Calculated properties

[PBE0-D3(BJ)/SMD//B3LYP-D4] aqueous-phase scission of the zirconium–oxygen bond in Zr(OH)3-OZr(OH)3 (a molecular model for ZrO2) by H3PO4, 1 supplementary explicit water, [etchant] 1 mol/L, the new group coordinating to the metal as the first step (remark: this method missed its lab check; includes the metal's uptake of water; the metal may hold too few waters; forms with a further bridge, which can be much lower, were left out): ΔG of the reactant complex vs. separated reactants (25 °C) = -44.8 kJ mol⁻¹, Gibbs free energy at 25 °C of intermediate Int1 (after the metal binds a new ligand other than water, before bond cleavage) referenced to the infinitely separated reactants = -80.7 kJ mol⁻¹, Gibbs free energy of the second transition state (H transfer) relative to the separated reactants at 25 °C = -63.6 kJ mol⁻¹, Gibbs free energy of the second intermediate (bond intact, new non-water ligand on the metal) relative to the separated reactants at 25 °C = -80.2 kJ mol⁻¹, G_rel of the 3rd TS (Zr-O bond-forming step, T = 25 °C, zero at separated reactants) = -60.3 kJ mol⁻¹, free energy of intermediate 3 with respect to the isolated reactants at 25 °C (bond not yet cleaved, metal bearing a new group other than water) = -92.8 kJ mol⁻¹
[binary-encounter-Bethe (BEB) theory on Hartree-Fock orbitals with an ωB97M-V threshold] gaseous MgCp(OSiMe3), name: (cyclopentadienyl)(trimethylsiloxo)magnesium (remark: not checked against measurements): ionization rate constant Kiz for Maxwellian electrons at Te = 2 eV = 7.3e-16 m³/s, ionization rate constant Kiz for Maxwellian electrons at Te = 3 eV = 5.5e-15 m³/s, ionization rate constant Kiz for Maxwellian electrons at Te = 5 eV = 3.5e-14 m³/s, ionization rate constant Kiz for Maxwellian electrons at Te = 10 eV = 1.8e-13 m³/s
[transition-state theory on HSE06-D3(BJ)//r2SCAN+rVV10] Si(110), with one H on each top Si atom, etch step Br2(g) → Br (on a further Si) + Br (on the site's own Si), with the surface's Si-Si parted, and Si-H formed (the first reaction of Br2 near the Si-H end group's bond of (*Si)(*SiH)2SiH), 1.25 nm² cell (remark: r2SCAN+rVV10 missed its lab check on barriers; a lower path may exist; another bond may react more easily): base-10 logarithm of the reaction rate in s⁻¹ per unoccupied site, starting from the gaseous reactant at 1 Torr and 25 °C = -8.6, base-10 logarithm of the reaction rate in s⁻¹ per unoccupied site, starting from the gaseous reactant at 1 Torr and 250 °C = -3.7, base-10 logarithm of the reaction rate in s⁻¹ per unoccupied site, starting from the gaseous reactant at 1 Torr and 600 °C = -0.9, log base 10 of the per-second reaction rate constant of the adsorbed species at 25 °C = -2.9, log base 10 of the per-second reaction rate constant of the adsorbed species at 250 °C = 3.9, log base 10 of the per-second reaction rate constant of the adsorbed species at 600 °C = 7.6
[PBEsol on r2SCAN geometries] Ti5Si3 (P63/mcm), interstitial Nb (remark: not checked against measurements; it pushes an atom of Ti off its site): E_sol(Nb) vs. bulk Nb = 2.71 eV
[DFT (PBEsol)] cubic NbN (Fm-3m), hydrostatic stress fixed at σh = 2 GPa, tensile (remark: in r2SCAN the structure is unstable, or nearly so, even before it's strained): a = 4.389 angstrom [experimental value: NbN (NaCl type, Fm-3m) at ambient pressure: a = 4.394 Å (298 K)]
[r2SCAN meta-GGA] hexagonal V2AlC (P6_3/mmc), gold interstitial migration: μ(Au) at the transition state = 0 Bohr magnetons, relaxation volume at the saddle point = 20.7 Å^3, closest Au-Al contact in the saddle-point configuration = 2.27 angstrom, closest Au-V contact in the saddle-point configuration = 2.54 angstrom
[DFT (PBEsol)] clean (111) surface of aluminum, band of the antisymmetric C-H stretch of CH3 bonded to Si (the higher in wavenumber of 2 such; 2 modes per cell) at the reacting site after the step SiMe3(NMe2) → SiMe3* + NMe2*, simulation cell of 1.1 nm² (remark: such values missed their lab check in r2SCAN+rVV10; the product may have lower forms): intensity-weighted mean harmonic frequency = 3044 cm-1
[PBEsol on r2SCAN+rVV10 geometries] Au(001)/P4mm-PbZr0.5Ti0.5O3(001)/Au(001) junction in short circuit, 17 cation planes thick, ending in PbO, ordered alloy, fcc Au strained to fit the film, abrupt single-domain model (remark: the same calculation in r2SCAN+rVV10 missed its lab check; includes any change in the interface's bonding): electron barrier with polarization pointing away from the electrode minus that with it pointing toward the electrode = 1.09 eV
[HSE06 (relaxed in HSE06) + transition-state theory with r2SCAN prefactors] interstitial H in amorphous In-Ga-Zn oxide (In:Ga:Zn = 10:1:1), 177-atom sample no. 1 (remark: a learned potential made the glass; the activation energy is too high, to judge by measurements): common logarithm of the pre-exponential diffusion constant D₀ in cm² s⁻¹, charge state +1, 100 to 400 °C = -0.7
[HSE06 at r2SCAN's lattice] InP, complex of oxygen on the phosphorus site and hydrogen at an interstitial site, charge +2, Cs symmetry, local vibrational mode: the 3rd highest of 5, a bend or wag of H across its bond to O (remark: the structure may be metastable in r2SCAN): harmonic wavenumber for a supercell of 64 lattice sites with single-k-point sampling = 586 cm-1
[ωB97M-V/SMD//B3LYP-D4] the intermediate in the aqueous cleavage of the Si-Si bond of Si(SiH3)(OH)2-SiH3 (a cluster model of silicon) by HF, 4 further explicit waters, etchant at 1 mol/L, associative path; at this point: adduct: Wiberg bond index of the Si–Si bond to the leaving group = 0.91, IAO net charge q(Si) of the central atom = 1.13 e, IAO-derived partial atomic charge on the Si being displaced = 0.31 e, Wiberg bond index of the newly formed Si–F bond = 0.42
[rev-vdW-DF2] CoCp2 adsorbed on bare TiN(111), ending in Ti, adsorbed as the whole molecule, 1.08 per square nanometre (remark: the same calculation in r2SCAN+rVV10 missed its lab check; partly dissociated, with a bond stretched by over 18%): ΔE_ads (negative means binding) = -6.40 eV
[RPBE on r2SCAN geometries] hexagonal Ti2AlN (P6_3/mmc), platinum on the aluminum site (remark: not checked against measurements): dissolution energy of Pt with elemental bulk Pt and Al as reference states = -0.72 eV
[transition-state theory on HSE06-D3(BJ)//r2SCAN+rVV10 with a CCSD(T) cluster correction] α-cristobalite SiO2(101) with 4.9 single silanols per nm², etch step (*O)Si(CH3)3 + HF(g) + H2O(g) → *OH + H2O(g) + SiF(CH3)3(g) (HF breaking the last Si-O back bond, with H2O as the proton's relay), 1.63 nm² cell (remark: r2SCAN+rVV10 missed its lab check on barriers): log base 10 of the per-second reaction rate constant of the adsorbed species at 25 °C = -17.0, log base 10 of the per-second reaction rate constant of the adsorbed species at 250 °C = -4.6, log base 10 of the per-second reaction rate constant of the adsorbed species at 600 °C = 1.9
[ωB97M(2) with measured sublimation enthalpies and rev-vdW-DF2's formation energy of the solid] reaction Ni(iPr-amd)2(g) + Al(C2H5)3(g) → NiAl(s) + HiPr-amd(g) + CH3CHCH2(g) + CH3CCH(g) + CH3CN(g) + 3 C2H4(g) + 3 H2(g) + 1/2 N2(g), HiPr-amd: N,N'-diisopropylacetamidine, iPr-amd: N,N'-diisopropylacetamidinate (remark: the same calculation in ωB97M-V missed its lab check): ΔHr at 298 K = 4.16 eV
[RPBE on r2SCAN geometries] hexagonal Hf (P6_3/mmc), scandium on a lattice site (remark: not checked against measurements): E_sol(Sc) vs. bulk Sc = -0.09 eV
[binary-encounter-Bethe (BEB) theory on G0W0 levels//ωB97X-D3(BJ)] gaseous MoCpCl2, name: dichloro(cyclopentadienyl)molybdenum (remark: not checked against measurements): ionization rate constant Kiz for Maxwellian electrons at Te = 2 eV = 9.5e-16 m³/s, ionization rate constant Kiz for Maxwellian electrons at Te = 3 eV = 6.8e-15 m³/s, ionization rate constant Kiz for Maxwellian electrons at Te = 5 eV = 3.9e-14 m³/s, ionization rate constant Kiz for Maxwellian electrons at Te = 10 eV = 1.9e-13 m³/s
[r2SCAN meta-GGA] Mo-for-Ni substitution at the Σ5 (310)[001] STGB of fluorite NiSi2, Ni substitutional site, 3.5 Å off the boundary plane, 1 solute/0.92 nm² (remark: not checked against measurements): energy of the segregated solute minus that of the solute on a substitutional site in bulk NiSi2 = 0.53 eV
[rev-vdW-DF2] atomic fluorine occupying a subsurface interstice of the stepped Ir(211) facet, F coverage 5.5 atoms/nm² (4 per cell), most weakly bound atom at its most stable subsurface site within 2.15 Å of the surface, the rest staying adsorbed (remark: this method missed its lab check on pure metals; a host atom moved far off its site; metastable, as a structure with a displaced host atom lies lower): relative energy (on-surface fluorine taken as zero) = 4.81 eV
[PBEsol on rescaled r2SCAN geometries] hexagonal TaB2 (P6/mmm), fluorine interstitial migration (remark: not checked against measurements; the real crystal is probably full of vacancies, unlike this ideal one): 3D migration energy barrier Em without zero-point correction = 1.24 eV, 3D diffusion barrier with r2SCAN zero-point correction = 1.22 eV
[PBEsol on HSE06 geometries] hexagonal BN, complex of beryllium on the boron site and a vacant nitrogen site, at the measured lattice, charge -1, spin 1/2, about C2v symmetry, nucleus: N with 3 B at 1.44 to 1.45 Å, 4.09 Å from the atom with the most spin, mean of 2 alike: a_iso(¹⁴N) = 1.38 MHz, ¹⁴N anisotropic hyperfine constant b (A∥ = a + 2b) = 0.41 MHz, ¹⁴N NQCC = 0.11 MHz, net spin within the atom's Voronoi cell = 0.008 electrons
[r2SCAN ΔSCF] amorphous ternary oxide containing gallium and zinc in a mole ratio of 2 to 1, Ga atom (neighbours O at 1.84, 1.84 and 1.93 Å; H at 1.55 Å; nearest metal Ga at 2.70 Å; 1.55 Å from the defect) at an O vacancy with one H 3.4 Å away (charge +1; as H on metal; the missing O was bonded to 2 Ga and 1 Zn; the metals nearest to the vacant site are Ga at 1.7 Å, Ga at 2.0 Å, Zn at 2.1 Å, Ga at 3.3 Å and Zn at 3.4 Å) (remark: not checked against measurements; a learned potential made the glass; without the cell's charged background, about 0.2 eV higher per unit of positive charge): Ga 2p chemical shift in binding energy, referenced to the average of all Ga sites in the defect-free film = -0.34 eV
[r2SCAN+rVV10//rev-vdW-DF2] reaction CHC* → CH* + C* on Ru/Si-terminated CsCl-type RuSi(110) precovered with 14.4 Si per nm², A = 0.97 nm² (remark: the same calculation in rev-vdW-DF2 missed its lab check on clean surfaces' barriers; the surface itself rearranges; an adsorbed state may be short-lived): ETS − E(separately adsorbed products) = 2.80 eV
[LDA on r2SCAN+rVV10 geometries] a free-standing (111) film of 6 cation layers cut from monoclinic (P21/c) Hf0.5Zr0.5O2, Hf and Zr in alternate planes, bare, doped with 2 N for O and 1 O vacancy per 49 Å² cell, dopants in the middle layers (remark: not checked against measurements): ΔE_sol (reactant NH3, product H2O) = 3.206 eV per N, doping-induced change in vacuum-level offset (absolute value) = 0.01 eV